## monoclinic CrTaO₄ in P2/c
r²SCAN results
largest atomic magnetic moment: 2.42 μ_B
saturation magnetization: 0.00 T
energy change from FM to the most stable non-FM ordering: -3 meV per magnetic atom

## monoclinic NiSiO₃ in C2/c
r2SCAN+U results
largest atomic magnetic moment: 1.73 μ_B
saturation magnetization: 0.00 T
energy change from FM to the most stable non-FM ordering: -1 meV per magnetic atom

## Ta3VC4 in Cmmm
r²SCAN results
largest atomic magnetic moment: 1.05 μ_B
saturation magnetization: 0.00 T
absolute spin polarisation at the Fermi level: 0.00 %
energy change from FM to the most stable non-FM ordering: -45 meV per magnetic atom

## Sr4RuO6 in R-3c
r²SCAN results
largest atomic magnetic moment: 1.17 μ_B
saturation magnetization: 0.00 T
energy change from FM to the most stable non-FM ordering: -7 meV per magnetic atom

## RuVO4 in P2/c
r²SCAN results
largest atomic magnetic moment: 0.36 μ_B
saturation magnetization: 0.00 T
energy change from FM to the most stable non-FM ordering: -4 meV per magnetic atom

## MgV2N3 in P63/mmc
r²SCAN results
remark: the magnetic order is undecided
largest atomic magnetic moment: 0.23 μ_B
saturation magnetization: 0.15 T
absolute spin polarisation at the Fermi level: 62 %
energy change from FM to the most stable non-FM ordering: 1 meV per magnetic atom

## rhombohedral HgMnO₃ in R3̄c
r²SCAN results
largest atomic magnetic moment: 2.49 μ_B
saturation magnetization: 0.00 T
energy change from FM to the most stable non-FM ordering: -16 meV per magnetic atom

## tetragonal Na₂CuOsO₆ in I4/m
r2SCAN+U results
largest atomic magnetic moment: 0.67 μ_B
saturation magnetization: 0.00 T
energy change from FM to the most stable non-FM ordering: -40.1 meV per magnetic atom